Calculated properties

Compound  Symmetry  Case  Functional  Result
GaAl2PSb2  P3m1  Mg atom occupying an Al lattice site (Mg_{Al}) (next to 4 Sb), 1 in 18  GGA-PBEsol  computed gap between filled and empty levels 0.000 eV
HfNbCS  P-6m2  -  HSE06  density of states within about 0.2 eV of the Fermi level 0.273 states/eV per atom
Pd5SnP  P4/mmm  Ge atom occupying a Sn lattice site (Ge_{Sn}), 1 in 4  r2SCAN+SOC  density of states within about 0.4 eV of the Fermi level 0.393 states/eV per atom
KAgC2  P4/mmm  (110) surface, 12.0 Å film  GGA-PBEsol  computed smallest direct gap 2.383 eV